DFT results

According to HSE06, tetragonal SrCaTiPtO6 [#82] (remark: doubtful: the cell and its end members may not have kept one structure) has an enthalpy of mixing ΔH_mix from the I4/m end members Sr2TiPtO6 and Ca2TiPtO6 of 6.040 meV atom⁻¹.